Simulation summary

Formula; Case; Method; Remark; Shortest Hf-O bond distance [Å]; Longest Hf-O bond distance [Å]; Bond length between surface Hf and adsorbate O [Å]
am-HfO2 with a surface OH concentration of 6.7 per nm²; "surface Hf atom (bonded to 6 O, and to O of the adsorbate; 2.3 Å below the adsorbate-free surface's top heavy atom; one of 2 alike) beside intact adsorbed acetone, coverage 0.84 per nm²"; r2SCAN+rVV10; "one small patch, and a learned potential made the glass; a bond of the surface opens"; 2.02; 2.33; 2.27